Computed values

[optB88-vdW] orthorhombic intermetallic Au₂Cu (space group Cmcm, #63): density of states within about 0.4 eV of the Fermi level = 0.275 states/eV per atom
[r2SCAN meta-GGA] chalcopyrite CdSnP2 (space group I-42d): mean electron effective mass = 0.07 m_e; vs measured: electron mass = 0.036 m_e (chalcopyrite, 300 K)